First-principles data

r2SCAN meta-GGA predicts that an O atom (neighbours Ga at 1.86 Å (which has 5 O), Zn at 1.89 Å (5 O), Zn at 1.90 Å (4 O); 3.94 Å from the defect) at an O vacancy (charge +2; the missing O was bonded to 3 In and 1 Zn; nearest metals Zn at 2.0 Å, In at 2.2 Å, In at 2.6 Å, Zn at 2.8 Å and In at 3.2 Å) in amorphous mixed oxide of indium, gallium and zinc in the atomic proportions 2:1:2 (remark: not checked against measurements; a learned potential made the glass; without the cell's charged background, about 0.2 eV higher per unit of positive charge; with the core hole its sign may differ) has an initial-state O 1s binding-energy shift (relative to its element's mean in the defect-free film) of -0.52 eV and an initial-state O 1s binding-energy shift (relative to the same atom without the defect) of -0.53 eV.